[PBEsol] monoclinic Ba1 Mg4 O5 in C2/m: lowest zone-center optical phonon frequency (negative if imaginary) = 83.30 cm⁻¹, mean high-frequency relative permittivity = 3.647, static refractive index n(0) averaged over directions = 1.910
[HSE06] K6O2S in P-31m, at 3 GPa: theoretical bandgap energy = 2.2 eV